rhombohedral ScInO$_{3}$(0001) surface [R$\bar{3}$], d$_{slab}$ = 14.4 Å
functional: MACE-MPA-0+D3(BJ) (machine-learned potential)
specific surface energy: 1.69 J m⁻²

monoclinic Fe$_{3}$CoPdNi(010) surface [Cm], d$_{slab}$ = 3.6 Å
functional: DFT-r2SCAN
remark: doubtful: it includes the strain energy of another functional's geometry
specific surface energy: 2.24 J m⁻²

SrAg2As2 [P4/nmm], (100) surface, 11.0 Å film
functional: revPBE+D3(BJ)
specific surface energy: 1.22 J m⁻²

tetragonal CrAu$_{4}$(110) surface [I4/m], d$_{slab}$ = 4.6 Å
functional: PW91
remark: doubtful: it includes the strain energy of another functional's geometry
specific surface energy: 0.94 J m⁻²

marcasite iron ditelluride(001) surface [Pnnm], d$_{slab}$ = 11.5 Å
functional: DFT (LDA)
remark: doubtful
specific surface energy: 1.25 J m⁻²

NiCu [P4/nmm], (110) surface, 7.0 Å film
functional: MACE-MPA-0 (machine-learned potential)
specific surface energy: 2.02 J m⁻²

monoclinic hafnium oxide(010) surface [P2$_{1}$/c], d$_{slab}$ = 10.4 Å
functional: DFT-r2SCAN
remark: doubtful: it includes the strain energy of another functional's geometry
specific surface energy: 2.83 J m⁻²

rock-salt KCl [Fm-3m], (110) surface, 15.8 Å film
functional: DFT-PBE
specific surface energy: 0.25 J m⁻²
experimental value: KCl (Fm-3m): mean surface energy 0.11 J/m² (298 K)

cubic Li$_{2}$AuGa(110) surface [F$\bar{4}$3m], d$_{slab}$ = 4.4 Å
functional: DFT-PBEsol
specific surface energy: 0.81 J m⁻²

orthorhombic Sc$_{2}$InN$_{3}$(001) surface [Immm], d$_{slab}$ = 19.4 Å
functional: rev-vdW-DF2
remark: doubtful: it includes the strain energy of another functional's geometry
specific surface energy: 2.84 J m⁻²

monoclinic Ti$_{2}$Mo$_{3}$(100) surface [C2/m], d$_{slab}$ = 12.7 Å
functional: PET-MAD-S 1.6 (machine-learned potential)
specific surface energy: 2.59 J m⁻²

trigonal TaNb$_{2}$C$_{3}$(10$\bar{1}$0) surface [P$\bar{3}$m1], d$_{slab}$ = 11.0 Å
functional: DFT-PBE
specific surface energy: 3.15 J m⁻²

Co [Fm-3m], (311) surface, 10.4 Å film
functional: MEAM (force field)
specific surface energy: 2.29 J m⁻²
experimental value: Co (Fm-3m): mean surface energy 2.282 J/m² (high temperature, near melting point)

TlSe-type thallium indium disulfide(100) surface, d$_{slab}$ = 3.9 Å
functional: r2SCAN+rVV10
specific surface energy: 0.36 J m⁻²

tetragonal tungsten disilicide(110) surface, d$_{slab}$ = 4.6 Å
functional: PET-OMAD-S (machine-learned potential)
specific surface energy: 2.31 J m⁻²

orthorhombic Hf$_{3}$Co$_{2}$Ge$_{3}$(001) surface [Cmcm], d$_{slab}$ = 19.7 Å
functional: DFT-PBEsol
specific surface energy: 1.92 J m⁻²